Computed values

r2SCAN predicts that RbTl<sub>3</sub>Si<sub>2</sub>Se<sub>6</sub> [P1] has an average distance d<sub>avg</sub> from Rb to the 8 nearest atoms of 3.644 angstrom.

HSE06 predicts that KRbZnSe2 [Ima2] has an average distance d<sub>avg</sub> from Rb to the 8 nearest atoms of 3.517 angstrom.

r2SCAN gives KRbAuBr3Cl [Pm] an average distance d<sub>avg</sub> from Rb to the 8 nearest atoms of 3.482 angstrom and an average distance d<sub>avg</sub> from K to the 8 nearest atoms of 3.374 angstrom.